CsGdP4O12 (P21/c)
functional: r²SCAN
remark: without LO-TO splitting
highest zone-center phonon frequency: 1322 cm-1

MgFeSiO4 olivine, T = 600 K
functional: r2SCAN+U
frequency below which heat is carried (50%): 81 cm-1
frequency below which heat is carried (90%): 274 cm-1

orthorhombic Sr4FeRuO8 (Cmmm), T = 600 K
functional: r2SCAN+U
frequency below which heat is carried (50%): 66 cm-1
frequency below which heat is carried (90%): 317 cm-1

monoclinic YWN3 (C2/c)
functional: HSE06
electronic permittivity: 6.09
refractive index: 2.47
birefringence: 0.159
reflectance below the gap: 0.179
electronic polarisability: 11.4 Å³ per formula unit

monoclinic LaMnOTe2 (C2/m)
functional: r²SCAN
mean on site force constant (La): 128 N/m
mean on site force constant (Mn): 89 N/m
mean on site force constant (O): 101 N/m
mean on site force constant (Te): 76 N/m

orthorhombic Ca2ZnSb2 (Cmc21), electrons in the conduction band
functional: HSE06 + spin-orbit coupling
Seebeck coefficient at 300 K (doping 1e+18 per cm³): -380 μV/K
Seebeck coefficient at 300 K (doping 1e+19 per cm³): -192 μV/K
Seebeck coefficient at 300 K (doping 1e+20 per cm³): -57 μV/K

SbS (P-3m1), holes
functional: HSE06 + spin-orbit coupling
Seebeck coefficient at 900 K (doping 1e+18 per cm³): -17 μV/K
Seebeck coefficient at 900 K (doping 1e+19 per cm³): -12 μV/K
Seebeck coefficient at 900 K (doping 1e+20 per cm³): 42 μV/K
Seebeck coefficient at 900 K (doping 1e+21 per cm³): 42 μV/K

rhombohedral CsTlO2 (R-3m), T = 300 K
functional: r²SCAN
lattice thermal conductivity: 3.2 W/(m K)
isotopically pure lattice thermal conductivity: 3.2 W/(m K)
lattice thermal conductivity in 100 nm grains: 2.7 W/(m K)
lattice thermal diffusivity: 1.6 mm²/s
isochoric heat capacity: 2.06 MJ/(m³ K)
heat capacity weighted anharmonic linewidth percent of frequency: 5.8

monoclinic ordered RuAs1.5P0.5 (Pm)
functional: r²SCAN
largest Pockels coefficient: 1.22 pm/V
largest n3r: 99.1 pm/V
largest n3r over the permittivity along the field: 3.46 pm/V

tetragonal Ag2CuAsS4 (I-4)
functional: r²SCAN
elastic constant (C11): 83.9 GPa
elastic constant (C12): 60.4 GPa
elastic constant (C13): 57.5 GPa
elastic constant (C33): 73.5 GPa
elastic constant (C44): 16.6 GPa
elastic constant (C66): 26.8 GPa

BaCaZnP2 (Cmc21)
functional: r2SCAN + spin-orbit coupling
remark: The undoped crystal's own electrons and holes change the coefficient by 10 μV/K or more up to 10¹⁸ per cm³ at 900 K, and the second set's often at heavier doping and lower temperature too. Those values hang on the gap, and on giving electrons and holes the same relaxation time. r2SCAN usually makes a gap too narrow. HSE06 gives these bands a gap of 1.18 eV
undoped conductivity over relaxation time (600 K): 0.0012 ×10¹⁸ per Ω m s
undoped conductivity over relaxation time (900 K): 0.037 ×10¹⁸ per Ω m s

tetragonal CrSnVO6 (P42nm)
functional: r2SCAN+U and HSE06
highest polar longitudinal frequency: 781 cm-1

hexagonal Zr5Sn4 (P63/mcm)
functional: r²SCAN
mean phonon frequency (Zr): 153 cm-1
mean phonon frequency (Sn): 134 cm-1

orthorhombic yttrium orthoscandate (Pnma), electrons in the conduction band
functional: HSE06 + spin-orbit coupling
Seebeck coefficient at 600 K (doping 1e+18 per cm³): -830 μV/K
Seebeck coefficient at 600 K (doping 1e+19 per cm³): -632 μV/K
Seebeck coefficient at 600 K (doping 1e+20 per cm³): -434 μV/K
Seebeck coefficient at 600 K (doping 1e+21 per cm³): -239 μV/K

rhombohedral cesium beryllium borate fluoride (R32)
functional: HSE06
electronic permittivity: 2.20
refractive index: 1.48
birefringence: 0.060
reflectance below the gap: 0.038
electronic polarisability: 8.37 Å³ per formula unit
experimental value: size of the birefringence 0.0614 (single crystal, at 546 nm)

antiperovskite Sr3SnO (Pm-3m), T = 300 K
functional: r2SCAN+rVV10
median free path (heat carriers): 11 nm
median speed (heat carriers): 2.1 km/s
median lifetime (heat carriers): 6.3 ps